At the LAK on r2SCAN geometries level, an O atom (neighbours Zn at 2.00 Å (which has 4 O), Zn at 2.01 Å (5 O), Zn at 2.07 Å (4 O), In at 2.18 Å (5 O); 2.35 Å from the defect) at interstitial H (charge 0; as H on metal; nearest metals Zn at 1.7 Å, Zn at 1.7 Å, Ga at 2.8 Å, In at 3.1 Å and In at 3.2 Å) in amorphous phase of InGaZnO$_4$ (3 K/ps quench) (remark: a learned potential made the glass; the structure isn't a minimum in HSE06; this form is never the stable one in HSE06) shows a ¹⁷O a$_{iso}$ of -54.0 MHz, a smallest-magnitude principal value of the ¹⁷O hyperfine tensor of -25.0 MHz, an oxygen-17 principal hyperfine parameter A of intermediate magnitude of -26.0 MHz and a largest-magnitude principal component of the oxygen-17 hyperfine interaction of -111 MHz.